We ran DFT (r2SCAN) on N on O's site near the interface of amorphous HfO2 on amorphous In3GaZn2O8 (0.5 Å into the amorphous In3GaZn2O8 from interface 1) (remark: one site in one model; a metastable level in HSE06; the glass itself may hold the carrier; includes a wider rearrangement of the stack; the same calculation in HSE06 missed its lab check) and found that its transition level above valence band of amorphous In3GaZn2O8 (+3/+2) is 0.89 eV and its transition level above valence band of amorphous In3GaZn2O8 (+2/+1) is 0.67 eV.

We ran DFT (r2SCAN) on S substituting for Al at the coincidence interface of IrAl(110) with O-terminated α-quartz SiO2(0001) (most stable site, one solute atom per 1.27 nm², matched at 10:6 surface cells, rotated by 0°, SiO2 strained by 1.4% and -0.6%) (remark: an idealized interface, with no sites tried inside the SiO2; the partner has distorted; the host has moments that may be an artifact) and found that its shortest S-Ir distance from the solute is 2.21 Å, its shortest S-O distance from the solute is 2.89 Å, its Bader charge of the S solute is -0.20 e and its Voronoi volume of the S solute is 17.8 Å³.

When a Co atom (bonded to 5 C; one of 2 alike) of intact adsorbed dicobalt hexacarbonyl tert-butylacetylene on clean, distorted cubic TaN(100) surface (coverage 0.65 × 10¹⁴ cm⁻²) is calculated with PBEsol ΔSCF on r²SCAN+rVV10 geometries (remark: not checked against measurements; the thin slab distorts; the surface is metastable, as it has a lower form; a lower magnetic state wasn't used; partly dissociated, with a bond stretched by over 18%; the slab is probably too thin, so it may be 0.4 eV off; less sure for a transition metal in a compound), the core-level Co 2p3/2 binding-energy shift (relative to Co bonded to 5 C and Co in gaseous CCTBA, after adding the adsorbate-free surface's work function) is -3.49 eV.

We ran DFT (r2SCAN) on Hf migration by the vacancy mechanism in TiSi (space group Pnma) (on Ti's site, paired with a vacancy of Ti, axes b < c < a) (remark: not checked against measurements; activation energies built on it missed their lab check) and found that its migration barrier (along [010]) is 3.49 eV, its upper bound on the migration barrier (in all three dimensions) is 4.08 eV and its top of the highest hop in which the guest moves (above the lowest guest-vacancy pair) is 3.31 eV.

We ran ωB97X-D3(BJ) on the transition state of the gas-phase oxidative addition Mo(EtCp)2 + H2 → MoH2(EtCp)2 (on the S = 1 surface) and found that its magnitude of the imaginary frequency is 668 cm-1, its total Hirshfeld charge on the first reactant's atoms is 0.15 e and its net spin population on the first reactant's atoms is 1.95.

We ran HSE06 on r²SCAN geometries on an O atom (bonded to 1 In and 3 Zn; 2.57 Å from the defect) at interstitial H (charge -1; as H on metal; nearest metals Zn at 1.7 Å, Ga at 1.8 Å, In at 2.6 Å, Ga at 3.0 Å and Zn at 3.0 Å) in In-Ga-Zn oxide (amorphous, 2:1:3 metal atomic ratio) (remark: such values missed their lab check; a learned potential made the glass; usually not the lowest form at this charge) and found that its quadrupole coupling C_Q of ¹⁷O is 3.19 MHz.

We ran LAK on r²SCAN geometries on a Ga atom (bonded to 5 O at 1.88 to 2.05 Å) in amorphous ternary oxide containing indium and gallium in a mole ratio of 1 to 5 (defect-free, melt-quenched sample 4) (remark: such values missed their lab check; a learned potential made the glass) and found that its quadrupole coupling C_Q of ⁷¹Ga is -18.4 MHz.

We ran hybrid DFT (HSE06) on Ta on Ti's site in rutile TiO2 (space group P42/mnm) (charge 0, spin 1/2, about C2v symmetry, nucleus: Ti with 6 O at 1.86 to 2.03 Å, 2.86 Å from the atom with the most spin, the lower in isotropic coupling's size of 2 such) (remark: hardly checked against measurements for such a metal; the defect's images may have set the spin's place; the orbital term is left out, and may be large) and found that its axial ⁴⁷Ti hyperfine coupling b (A∥ = a + 2b) is -1.02 MHz.

When the removal of one surface atom as H2O(g) on hydroxylated MgO (111) facet (initially 13.1 bridging OH/nm²) at a surface uptake of 4.4 HCl/nm² (0.92 nm² slab cell) is calculated with RPBE//r²SCAN+rVV10 (remark: not checked against measurements; a rebuilt layer, which a real surface needn't reach; an upper bound), the removal energy (at the easiest site found, with any ligands taken from the surface) is 0.47 eV.

We ran HISS on an As vacancy near the interface of pseudomorphic In0.5Al0.5As on In0.5Ga0.5As(001) (2.2 Å into the In0.5Al0.5As from interface 1, at a site bonded to 2 Al + 2 In) (remark: one site in one model; the defect moves or rebonds away from this site; includes a wider rearrangement of the stack; not converged with the cell's size; the same calculation in HSE06 missed its lab check) and found that its effective correlation energy U (charge -2) is -0.19 eV.

When gaseous Sn3(Me)6S3 in the saturated vapor over solid Sn3(Me)6S3 (molecular crystal, space group P43212, 4 formula units per primitive cell) is calculated with PBE0-D4//rev-vdW-DF2 (remark: the same calculation in rev-vdW-DF2 missed its lab check on differences between like compounds; melting and decomposition are ignored; this method overstates metal-organics' vapor pressures, on average over tenfold), the mole fraction (at the temperature where the vapor pressure is 1 Torr) is 1.

When the aqueous oxidation of the Si-Si bond of Si(OH)3-Si(SiH3)2GeH3 (a cluster model of SiGe) by HO2⁻ (3 further explicit waters, etchant at 1 mol/L, multistep oxidation) is calculated with ωB97M-V/SMD//B3LYP-D4 (remark: this method missed its lab check), the electronic energy of the reactant complex relative to the separated reactants is -91.2 kJ/mol, the electronic energy of the first transition state relative to the separated reactants (Si-O forms) is -56.0 kJ/mol, the electronic energy of the intermediate relative to the separated reactants (adduct) is -82.3 kJ/mol, the electronic energy of the second transition state relative to the separated reactants (Si-O forms, Si-Si breaks, O-O breaks and 2 H transfers) is -48.8 kJ/mol and the electronic energy of the product complex relative to the separated reactants is -599.3 kJ/mol.

When aqueous-phase rupture of the Ti–O linkage in Ti(OH)3-OTi(OH)3, a cluster mimicking TiO2, by HF2⁻ in the presence of NH4⁺ (1 M pre-complexed etchant, +3 explicit H2O, new metal-ligand bond forms first) is calculated with PBE0-D3(BJ)/SMD//B3LYP-D4 (remark: this method missed its lab check; includes the metal's uptake of water; the metal may hold too few waters; forms with a further bridge, which can be much lower, were left out), the Gibbs energy of the reactant complex relative to the separated reactants (25 °C) is 15.0 kJ/mol, the Gibbs energy of the first transition state relative to the separated reactants (Ti-F forms and H transfer, 25 °C) is 19.7 kJ/mol, the Gibbs energy of the first intermediate relative to the separated reactants (with the bond whole and a new group other than water on the metal, 25 °C) is -10.6 kJ/mol, the Gibbs energy of the second transition state relative to the separated reactants (Ti-F forms, 25 °C) is -12.3 kJ/mol, the Gibbs energy of the second intermediate relative to the separated reactants (with the bond whole and a new group other than water on the metal, 25 °C) is -43.5 kJ/mol and the Gibbs energy of the third transition state relative to the separated reactants (H transfer, 25 °C) is -14.0 kJ/mol.

When an O atom (of a hydroxyl; neighbours Ga at 1.97 Å (which has 4 O), In at 2.21 Å (6 O), In at 2.42 Å (6 O); H at 0.995 Å; 1.0 Å from the defect) at interstitial H (charge +1; as a hydroxyl; nearest metals Ga at 2.3 Å, In at 2.6 Å, In at 2.6 Å, Ga at 2.7 Å and Ga at 2.7 Å) in amorphous In-Ga oxide (In:Ga = 1:2) (1 eV broadening, energy scale calibrated to ZnO's measured peak) is calculated with r²SCAN with half a core hole (remark: such values missed their lab check; a learned potential made the glass), the onset of the O K-edge absorption (where the cross-section reaches 0.25 Mb) is 533.77 eV, the centroid of the O K-edge absorption (over 528 to 548 eV) is 540.19 eV, the peak energy of the O K-edge absorption (1st of 2 peaks) is 535.9 eV and the peak energy of the O K-edge absorption (2nd of 2 peaks) is 540.5 eV.

When an In atom (bonded to 6 O at 2.03 to 2.52 Å) in amorphous ternary oxide containing indium and gallium in a mole ratio of 3 to 1 (defect-free, melt-quenched sample 8) is calculated with r²SCAN with semicore states (remark: such values missed their lab check, which had only other elements; a learned potential made the glass), the quadrupole coupling C_Q of ¹¹⁵In is -389 MHz.

When the reaction RhCl(CO)2* + Al* → Rh(CO)2* + AlCl* on Rh(211) precovered with 5.6 Al per nm² (1.07 nm² cell) is calculated with harmonic transition-state theory on rev-vdW-DF2 (remark: this method missed its lab check on clean surfaces' barriers; a ligand is bound by another atom than usual; an adsorbed state may be short-lived; it may split as it lands; may be too fast, as any rise to the separated fragments isn't counted), the log10 of the forward rate constant in s⁻¹ (200 °C, per site at unit coverages) is 11.2, the log10 of the forward rate constant in s⁻¹ (300 °C, per site at unit coverages) is 11.6 and the log10 of the forward rate constant in s⁻¹ (400 °C, per site at unit coverages) is 11.8.

We ran ωB97M-V/SMD//B3LYP-D4 on the aqueous oxidation of the Si-Ge bond of SiH2(GeH3)-GeH3 (a cluster model of SiGe) by H2O2 (1 further explicit water, etchant at 1 mol/L, one-step oxidation) (remark: this method missed its lab check; ωB97M-V's barriers for Ge and SiGe are far above those from measured etch rates) and found that its Gibbs energy barrier at 25 °C (largest rise from the reactants or any minimum reached first) is 139.7 kJ/mol, its log10 of the Eyring rate per bond in s⁻¹ (25 °C, 1 mol/L of etchant) is -11.7 and its log10 of the second-order Eyring rate constant per bond in L mol⁻¹ s⁻¹ (25 °C, dilute limit) is -11.7.

When a Hf atom (bonded to 5 O at 1.98 to 2.48 Å; 1.9 Å from the defect's centre; 0.8 Å into the amorphous SiO2 from the SiO2/Hf0.5Zr0.5O2 interface nearest the channel's lower face) at an O vacancy (charge 0; 0.1 Å into the amorphous SiO2 from the SiO2/Hf0.5Zr0.5O2 interface nearest the channel's lower face) in a stack of Hf0.5Zr0.5O2/SiO2/Si(001) is calculated with HSE06 ΔSCF (remark: atoms' shifts narrowly missed their lab check; one small model of the interface; without the defect, a final state kept from drawing electrons into an empty level; a final state kept from drawing electrons into an empty level; the frozen core made Hf's shifts 21% too large in test molecules), the core-level Hf 4f binding-energy shift (relative to the same atom without the defect) is -1.25 eV.

When the gas-phase ligand-exchange reaction Ir(acac)(1,5-cod) + BCl3 → Ir(1,5-cod)Cl + BCl2OC(CH3)(CHC(CH3)(O)) (acac: acetylacetonate, cod: 1,5-cyclooctadiene) is calculated with transition-state theory with Eckart tunneling on ωB97M-V//ωB97X-D3(BJ) (remark: not checked against measurements; overstated, as the saddle lies below the reactants), the log10 of the reaction probability per collision (100 °C, high-pressure limit) is -5.1, the log10 of the reaction probability per collision (200 °C, high-pressure limit) is -5.3, the log10 of the reaction probability per collision (300 °C, high-pressure limit) is -5.4 and the log10 of the reaction probability per collision (400 °C, high-pressure limit) is -5.5.

We ran optB88-vdW//rev-vdW-DF2 on the elementary step Al(CH3)3(ads) + CuI(ads) → Al(CH3)3I(ads) + Cu(ads) on η2-CuAl(001) (Al/Cu termination, axes b < c < a) (remark: the same calculation in rev-vdW-DF2 missed its lab check; further bonds break past the saddle) and found that its activation barrier from the separately adsorbed reactants is 1.16 eV.

When the gas-phase dissociative electron attachment e⁻ + ZnEt(iPr) → ZnEt + iPr⁻ is calculated with CCSD(T)//ωB97X-D3(BJ) (remark: not checked against measurements), the thermochemical threshold energy at 0 K is 2.99 eV.

When a wurtzite Ga0.67Sc0.33N(0001) film sandwiched between two Ag(111) electrodes under short-circuit boundary conditions (thickness 8 cation planes, cation-ordered alloy (zigzag chains of the less abundant cation), fcc-Ag strained in plane to the ferroelectric, atomically sharp interfaces, monodomain) is calculated with PBEsol with a finer k-mesh on r²SCAN+rVV10 geometries (remark: the same calculation in r2SCAN+rVV10 missed its lab check; includes any change in the interface's bonding), the change in the electron barrier on polarization switching (pointing away from the electrode minus toward it) is 0.70 eV.

When wurtzite ZnO alloyed with Co at 4.17% of the cation sites (cell and ions relaxed to zero stress, single Zn46Co2O48 SQS cell) is calculated with DFT (LDA) (remark: the same calculation in HSE06 missed its lab check; a structure has almost no gap, so the k-mesh may be too coarse), the calculated band gap (counting any defect levels) is 0.00 eV.

We ran LAK ΔSCF on r²SCAN geometries on a Ga atom (with a share of the trapped electrons; neighbours O at 1.84, 1.92 and 2.01 Å; nearest metal In at 2.61 Å; 2.63 Å from the defect) at interstitial H (charge -1; as a hydroxyl; nearest metals Ga at 2.5 Å, Ga at 2.6 Å, In at 2.8 Å, Ga at 2.8 Å and Ga at 3.6 Å) in amorphous In-Ga-Zn oxide (In:Ga:Zn = 1:4:1) (remark: not checked against measurements; a learned potential made the glass; metals trap two of the electrons, and in HSE06 such forms are almost never as stable as charge +1; without the cell's charged background, about 0.2 eV higher per unit of positive charge) and found that its core-level Ga 2p binding-energy shift (relative to its element's mean in the defect-free film) is -0.73 eV.